Calculated properties

With HSE, we obtain for the carbon-vacancy pair (C_O–V_O) in monoclinic ordered Hf₀.₅Zr₀.₅O₂ (Pc) (polar orthorhombic phase, Hf and Zr in alternate (001) planes, charge +3, spin 1/2, on the O site with 1 Hf and 2 Zr at a mean 2.11 Å and the O site with 2 Hf and 1 Zr at a mean 2.11 Å, about C1 symmetry, nucleus: Zr with 6 O at 2.04 to 2.28 Å and 1 C at 2.27 Å, 2.27 Å from the atom with the most spin) (remark: the isotropic part lacks core polarization) a b(⁹¹Zr) (axial hf coupling, A∥ = a + 2b) of -7.03 MHz.

With r2SCAN on HSE06 geometries, we obtain for a lanthanum atom occupying a zirconium lattice site in monoclinic ZrO₂ (P2₁/c) (charge +1, spin 1, about C1 symmetry, nucleus: Zr with 7 O at 2.01 to 2.35 Å, 2.13 Å from the atom with the most spin) (remark: a lower, rearranged state exists; the isotropic part lacks core polarization; in a test radical the isotropic part was over 25% off the all-electron value) a b(⁹¹Zr) (axial hf coupling, A∥ = a + 2b) of -0.67 MHz.